Formula & Method & Remark & Reaction energy (electronic) [eV] & Gibbs free energy of reaction at 200 °C and 1 bar partial pressure of each gas [eV] & Gibbs free energy of reaction at 300 °C and 1 bar partial pressure of each gas [eV] & Gibbs free energy of reaction at 400 °C and 1 bar partial pressure of each gas [eV] \\
\hline
reaction RuCl2(CO)3(g) + 3/2 O2(g) → Ru(s) + 3 CO2(g) + Cl2(g) & optB88-vdW//rev-vdW-DF2 & this method missed its lab check, putting depositions too far uphill & -5.48 & -6.04 & -6.17 & -6.29 \\